Computed values

With r2SCAN+rVV10, we obtain for AlN(0001), with OH on three in four of the top Al atoms and H2O on the rest, after adsorbing 4.0 HCl per nm² (1.00 nm² cell) (remark: a rebuilt layer, which a real surface needn't reach; from a provisional projection; the polar slab has an unscreened field; the starting surface has a lower form) an average Cl–Al ICOHP of added Cl bonded to 1 Al of -6.73 eV and a mean Cl-Al bond order (ICOBI) for added Cl bonded to 1 Al of 0.78.